When substitutional Rh on the Ga site (RhGa) in hexagonal gallium nitride (charge +1, spin 1/2, about C1 symmetry, nucleus: Ga with 4 N at 1.93 to 1.97 Å, 3.19 Å from the atom with the most spin) is calculated with PBEsol on HSE06 geometries, the C_Q(⁶⁹Ga) is 11.2 MHz and the ∫(ρ↑ − ρ↓) dV over the atom's Voronoi cell is 0.001 electrons.